Simulation summary

Within Boltzmann transport with scattering in proportion to the density of states (r2SCAN's bands fitted to HSE06's, with spin-orbit coupling), Y3AlO6 (Cmc21, no. 36) (temperature: 900, bands: hse06, doping: 21) is found to have a thermopower at 900 K for electron doping of 10²¹ cm⁻³ in the DOS scattering model of 4 uV/K and a thermoelectric power for 10²¹ holes/cm³ at 900 K assuming a relaxation time inversely proportional to the density of states of 129 uV/K.